## Zn3Pb [Pm-3m]
RPBE results
Debye temperature from elastic wave velocities: 155.9 K

## ZrTiSi2N4O2 [P1]
MACE-MPA-0+D3(BJ) (machine-learned potential) results
Debye temperature from elastic wave velocities: 501.3 K

## tetragonal PdNiGaAl [P4mm]
GGA-PBEsol results
Debye temperature from elastic wave velocities: 358.6 K

## orthorhombic TaNb2VO8 [C222]
SevenNet-0 (machine-learned potential) results
remark: doubtful: it relaxed to a cell whose proportions differ from the given one's by over 8%
Debye temperature from elastic wave velocities: 284.1 K

## HfSnGeSi3N8 [Pm]
PET-OMAD-S (machine-learned potential) results
Debye temperature from elastic wave velocities: 432.5 K

## triclinic W2MoTeO12 [P1]
MACE-MPA-0 (machine-learned potential) results
Debye temperature from elastic wave velocities: 494.5 K

## tetragonal ordered Sc0.5Al0.5N [P4/mmm]
GGA-PBE results
Debye temperature from elastic wave velocities: 970.2 K

## monoclinic NaLiSc2F8 [P2/m]
GGA-PBE results
Debye temperature from elastic wave velocities: 343.4 K